Simulation summary

Ge(100)-(2×1) with H-Ge-Ge-H dimers versus OH-terminated amorphous SiO2 (4.1 groups/nm²), initial uptake of AsH3 with no inhibitor, precursor pressure of 10 Pa / transition-state theory on optB88-vdW//r²SCAN+rVV10 (no better than guessing on published processes) (remark: r2SCAN+rVV10 missed its lab check on sticking probabilities; first steps on ideal surfaces, not a film's selectivity; one patch of a glass that a learned potential made; the limits are for a further step that takes 1 s or no time; the slab has a lower form; this approach missed its lab check on selectivity; uptake on H-terminated Ge may be too low) / lower bound on log10 of the ratio of the uptake rate on H-terminated Ge to that on SiO2 at 400 °C: 3.3 / lower bound on log10 of the ratio of the uptake rate on H-terminated Ge to that on SiO2 at 500 °C: 3.0 / lower bound on log10 of the ratio of the uptake rate on H-terminated Ge to that on SiO2 at 600 °C: 2.7 / upper limit on the base-10 logarithm of the ratio of precursor uptake rates on hydrogen-passivated germanium versus SiO2 at 400 °C: 5.3 / upper limit on the base-10 logarithm of the ratio of precursor uptake rates on hydrogen-passivated germanium versus SiO2 at 500 °C: 4.6 / upper limit on the base-10 logarithm of the ratio of precursor uptake rates on hydrogen-passivated germanium versus SiO2 at 600 °C: 4.2